DFT results

a freestanding (100)-oriented ZrO2 thin film 6 cation layers thick, cut from the ferroelectric orthorhombic Pca2_1 phase (polarization along c, H2O adsorbed on both sides, 1 per side per 26 Å² surface cell) was studied in HSE06 on r2SCAN+rVV10 geometries (remark: not checked against measurements; sensitive to the arrangement of H; the k-mesh can miss a band edge), where its E_vac − E_VBM averaged over both surfaces equals 7.90 eV, its EA (average of both surfaces) equals 2.32 eV and its computed electronic band gap (counting any surface states) equals 5.6 eV.
Within HSE06 on r2SCAN+rVV10 geometries, a free-standing (110)-oriented film of polar orthorhombic HfO2 (Pmn21, 2 cation layers thick) (pristine surface, indexed using lattice parameters 3.4, 5.1 and 3.8 Å) (remark: this method missed its lab check; the k-mesh can miss a band edge) is found to have an ionisation energy I from bulk Ev (mean of top and bottom faces) of 7.92 eV.
Within HSE06 on r2SCAN+rVV10 geometries, a free-standing Hf0.5Zr0.5O2 slab (parent phase: monoclinic P21/c, orientation: (010), cation layers: 6) (alternating Hf and Zr planes, 1×2 supercell, clean surfaces) (remark: not checked against measurements; the k-mesh can miss a band edge) is found to have an E_vac − E_VBM averaged over both surfaces of 9.02 eV, an EA (average of both surfaces) of 3.78 eV and a computed electronic band gap (counting any surface states) of 5.2 eV.